| Compound | Symmetry | Functional | Result |
|---|---|---|---|
| In₄Au₂Pd₃ | C2/m | r²SCAN | 4d-projected electron count per Pd site in the occupied bands 9.4; palladium 4d band centre (filled states only, Fermi level at zero) -3.16 eV; 5d-projected electron count per Au site in the occupied bands 9.6; gold 5d band centre (filled states only, Fermi level at zero) -4.91 eV; 5s-projected electron count per In site in the occupied bands 1.2; indium 5s band centre (filled states only, Fermi level at zero) -5.86 eV |
| NiP₂ | Pnnm | r²SCAN | 3d-projected electron count per Ni site in the occupied bands 8.7; nickel 3d band centre (filled states only, Fermi level at zero) -3.54 eV; 3p-projected electron count per P site in the occupied bands 3.5; phosphorus 3p band centre (filled states only, Fermi level at zero) -4.47 eV |